Computed values

DFT-PBE predicts that neutral oxygen in an interstitial position (O_i) in CaGa2GeTe [P63mc] (30-atom cell) has a N(E) within ~0.4 eV of E_F of 0.100 states/eV per atom.
DFT-PBEsol predicts that CdZnSn2O6 [R3] has a m_e* of 0.18 m_e.
hybrid DFT (HSE06) predicts that a sheet of BiSbSe3 has an IP of 6.03 eV.
DFT-PBEsol gives Ca2Y2CAs2 [P-6m2] a N(E) within ~0.4 eV of E_F of 0.182 states/eV per atom.
DFT-PBE predicts that a (100)-oriented Co6Pd surface [C2/m] (4.2 Å film) has a N(E) within ~0.2 eV of E_F of 1.046 states/eV per atom, a spin polarization around the Fermi energy of -70.97 % and a maximum atom-resolved spin moment of 1.949 μ_B.
DFT (r2SCAN) gives ScInN2 [R-3m] a calculated maximum bandgap in the neighbourhood of the Fermi energy of 1.432 eV and a calculated E_LUMO − E_HOMO of 1.432 eV.
HSE06@PBE gives a (10-10)-oriented In3AlGa2P3As3 surface [P31m] (6.2 Å film) a calculated lowest direct bandgap of 1.913 eV.
rVV10 predicts that an iodine dopant on a tellurium site (I_Te) in HfZrSe2Te2 [P2/m] (1 in 8) has a substitution energy of -0.65 eV.
DFT-PBEsol gives a (11-20)-oriented Si2CGe surface [R3m] (6.8 Å film) a γ_surf of 0.66 J m-2.
DFT-PBE predicts that neutral lithium in an interstitial position (Li_i) in 2H-gallium monophosphide (36-atom cell) has a maximum host-atom displacement of 0.111 Å.
SevenNet-0 (machine-learned potential) predicts that a neutral carbon monovacancy (V_C) (next to 4 Ta and 2 Zr) in ZrTaC2 [P4/mmm] (under -1.6% of biaxial strain in the (001) plane, 32-atom cell, from the pure elements) has a ΔE_f of 1.29 eV.
DFT (r2SCAN) gives an antimony dopant on a zinc site (Sb_Zn) in Cs2MgZnF6 [Fm-3m] (1 in 4) a unit-cell parameter a of 8.545 Å, an average bond length at the dopant site (6 nearest neighbors) of 2.368 Å and a relative change in volume per atom of 5.173 %.
DFT-PBE predicts that S substituting for N (site 3 of 4) in Sc4In3N7 [C2/m] (1 in 14) has a substitution energy of 0.97 eV.
TPSS predicts that a neutral hafnium monovacancy (v_Hf) in HfTiVN3 [P3m1] (24-atom cell, from the pure elements) (remark: doubtful: it includes the strain energy of another functional's geometry) has a ΔE_f of 2.36 eV.
DFT-PBE gives a vanadium dopant on a niobium site in TaNbRu5Co [Immm] (1 in 4) a unit-cell parameter a of 5.447 Å, a b-axis length of 5.454 Å, a c-axis length of 7.677 Å, an average bond length at the dopant site (12 nearest neighbors) of 2.668 Å and a relative change in volume per atom of -0.857 %.
revTPSS predicts that the (0001) surface of ilmenite-type MgSnO3 [R-3] (18.8 Å film) (remark: doubtful: it includes the strain energy of another functional's geometry) has a γ_surf of 0.97 J m-2.